Calculated properties

amorphous SiO2 with 4.1 OH/nm², reaction O-[C4H12NSi]* + MoCl5 → O-MoCl4* + [C4H12NSi]Cl at a full inhibitor layer of bis(dimethylamino)dimethylsilane (bound by SiMe2(NMe2)2 + H* → SiC4H12N* + C2H7N; 2.1 per nm²), 1.45 nm² periodic slab model by r2SCAN+rVV10 (remark: one patch of a glass that a learned potential made; the slab has a lower form) → TS bond length of the reacting Si–Cl pair 2.20 Å, TS bond length of the reacting Mo–O pair 2.37 Å, TS bond length of the reacting Si–O pair 2.06 Å, TS bond length of the reacting Mo–Cl pair 2.46 Å
amorphous TiO2 with 4.1 OH per nm², reaction O-[C4H12NSi]* + MoCl5 → O-MoCl4* + [C4H12NSi]Cl* at a full inhibitor layer of bis(dimethylamino)dimethylsilane (bound by SiMe2(NMe2)2 + H* → SiC4H12N* + C2H7N; 2.0 per nm²), 1.46 nm² cell by r2SCAN+rVV10 (remark: one patch of a glass that a learned potential made) → TS bond length of the reacting Si–Cl pair 2.34 Å, TS bond length of the reacting Mo–O pair 1.91 Å, TS bond length of the reacting Si–O pair 1.89 Å, TS bond length of the reacting Mo–Cl pair 2.48 Å